Simulation summary

IrS4Sn (space group C2/m), atomically thin sheet, thickness 1 layer by rVV10 => energy of formation -0.3 eV per atom
SbTaTi2 (space group P42/mmc), Ta_Sb⁰ defect, 32-atom supercell, referenced to the pure elements by HSE06 (remark: doubtful: it includes the strain energy of another functional's geometry) => defect formation energy 0.7 eV
Ga2In2SSe3 (space group Pm), atomically thin sheet, thickness 1 layer by r2SCAN+D3(BJ) => mean electron mass 0.23 electron masses
Cu3InO2 (space group Cmce), (0 1 0) face, 11.0-Å-thick slab by HSE06 => electron affinity 4.1 eV
lithium niobate-type GeO3Zn, In_Zn defect, site fraction 1/8 by AM05 (remark: doubtful: it includes the strain energy of another functional's geometry) => substitution energy 1.0 eV
GaIn5S3Se3 (space group P3m1), Pb_Ga defect, site fraction 1/4 by SOGGA (remark: doubtful: the moment doesn't fit the electron count, so bands are partly filled on this k-mesh) => net spin moment of the cell 0.653 μB, largest spin moment on one atom 0.080 μB
Al2La3Mg (space group P-3m1), v_Al⁰ defect (site 3 of 3), simulation box of 48 atoms by MGGAC => density of states within about 0.4 eV of the Fermi level 0.668 states/eV per atom
T′-CuLa2O4 (space group I4/mmm) by EV93 => density of states within about 0.4 eV of the Fermi level 0.176 states/eV per atom
CrS2 (space group R3m), atomically thin sheet, 3-layer-thick film by LAK => hole mass (harmonic mean over directions) 1.776 m_e
H5KRb4 (space group R-3m), v_Rb⁰ defect (site 2 of 2), simulation box of 40 atoms by r2SCAN+D4 => net spin moment of the cell 0.999 μB, largest spin moment on one atom 0.121 μB
As5Ga5InP (space group Pm), v_Ga⁰ defect (site 2 of 5), 24-atom supercell, referenced to the pure elements by SevenNet-0 (machine-learned potential) => defect formation energy 2.1 eV
NiSnZr4 (space group P4/mcc), Pb_Sn defect, site fraction 1/4 by r²SCAN => substitution energy 0.8 eV
AsGa4N2Sb (space group P-4m2), Ga_Sb⁰ defect, simulation box of 32 atoms by r²SCAN => mean outward shift of the defect site's first shell of neighbours -0.127 Å, largest shift of a host atom 0.151 Å
AuSbSn2 (space group R-3m) by PBEsol => density of states within about 0.2 eV of the Fermi level 0.435 states/eV per atom, mean Fermi velocity 9.722 10⁵ m/s, shear modulus (Hill average) 22.17 GPa, Young's modulus (Hill average) 60.21 GPa, elastic constant C11 100.0 GPa, elastic constant C12 49.30 GPa
AsI6Li2Tl, (11-20)-oriented slab, ~11 Å thick, indexed on the ordered crystal's axes by HSE06 => ionization potential 6.5 eV
Cu2GeS3 (space group Imm2), Mn_Ge defect, site fraction 1/5 by r²SCAN => substitution energy -1.3 eV